First-principles data

aqueous species La(HO₂)(OH)(H₂O)₆⁺, distorted capped square antiprismatic, singlet, ligand bound by 1 O and 1 OH, protonated at coordinated O; ligand, in any protonation state: peroxide / B3LYP-D4/C-PCM with no outer waters / La–O(ligand) bond length: 2.486 Å / bond length from La to the ligand's OH: 2.668 Å / length of the La–O(H) bond: 2.433 Å / distance from La to the nearest coordinated water oxygen: 2.660 Å / largest La–O_w bond distance: 2.792 Å